According to HSE06-D3//r2SCAN+rVV10, CH4 precursor or reactant on an unpassivated α-Al2O3(0001) surface (coverage 0.73 per nm², intact) has an adsorption energy, negative when adsorption is favourable of -0.40 eV. At the ωB97M-V//r2SCAN+rVV10 level, AlMe2Cl adsorbed on GaN(10-10), with one F on each top Ga and one H on each top N (coverage 1.01 per nm², intact) (remark: not checked against measurements; counts from the monomer, though the vapour can be largely dimers; at best metastable, as a reacted form is lower in r2SCAN+rVV10) shows an adsorption energy, negative when adsorption is favourable of -1.42 eV. At the r2SCAN+rVV10 level, HF adsorbed on the clean Ag(111) surface (coverage 0.87 per nm², intact) (remark: this method missed its lab check) shows an adsorption energy, negative when adsorption is favourable of -0.21 eV. At the rev-vdW-DF2//r2SCAN+rVV10 level, Ti(OiPr)4 adsorbed on hydroxylated anatase TiO2(001), with 4.7 terminal OH per nm² (coverage 0.39 per nm², intact) (remark: not checked against measurements; the real surface's reconstruction is left out) shows an adsorption energy, negative when adsorption is favourable of -1.33 eV.